{"compound": "TlGaSeTe", "space_group": "P-3m1", "system": "sheet, 1 layer", "method": "LDA", "remark": "doubtful", "work function Φ [eV]": 4.99}
{"compound": "AgCoGaO3", "space_group": "Pmn21", "system": "(100)-oriented surface, 8.0 Å thick layer", "method": "r2SCAN+rVV10", "work function Φ [eV]": 4.95}
{"compound": "FeB-type SiTi", "system": "(001)-oriented surface, 5.0 Å thick layer", "method": "PBE+D2", "work function Φ [eV]": 4.30}
{"compound": "C5Ge", "space_group": "P3m1", "system": "(11-20)-oriented surface, 4.1 Å thick layer", "method": "r²SCAN", "work function Φ [eV]": 5.33}
{"compound": "C11b AlCr2", "system": "(110)-oriented surface, 6.2 Å thick layer", "method": "LDA", "remark": "doubtful", "work function Φ [eV]": 5.08}
{"compound": "GeBi2Se4", "space_group": "R3m", "system": "sheet, 2 layers", "method": "r²SCAN", "remark": "doubtful: the k-mesh, or the interpolation on it, may be too coarse", "work function Φ [eV]": 4.59}
{"compound": "HfN3TiZr", "space_group": "Imm2", "system": "(010)-oriented surface, 6.7 Å thick layer", "method": "PBE", "work function Φ [eV]": 2.44}
{"compound": "ZrRuP", "space_group": "Pnma", "system": "(010) surface, 7.7 Å film", "method": "r²SCAN", "work function Φ [eV]": 4.06}
{"compound": "MnP-type PtGe", "space_group": "Pnma", "system": "(010) surface, 7.4 Å film", "method": "PBEsol", "work function Φ [eV]": 4.79}
{"compound": "Ga4Li2PtRh", "space_group": "R-3m", "system": "(10-10)-oriented surface, 6.3 Å thick layer", "method": "AM05", "work function Φ [eV]": 3.89}
{"compound": "fluorite-type PtSn2", "space_group": "Fm-3m", "system": "(111)-oriented surface, 14.9 Å thick layer", "method": "PBEsol", "work function Φ [eV]": 4.13}
{"compound": "ordered PdGe0.5Si0.5", "space_group": "Pmn21", "system": "(100)-oriented surface, 3.5 Å thick layer", "method": "PBE", "work function Φ [eV]": 4.55}
{"compound": "L12 Ir3Ta", "system": "(111)-oriented surface, 6.8 Å thick layer", "method": "PBE", "work function Φ [eV]": 5.18}
{"compound": "NZr2", "space_group": "P42/mnm", "system": "(001)-oriented surface, 4.9 Å thick layer", "method": "PBEsol", "work function Φ [eV]": 3.43}
{"compound": "Li2Ga", "space_group": "Cmcm", "system": "(010) surface, 9.4 Å film", "method": "PBEsol", "work function Φ [eV]": 3.61}
{"compound": "Co2Cu", "space_group": "P-3m1", "system": "(10-10) surface, 10.7 Å film", "method": "PBE", "work function Φ [eV]": 4.20}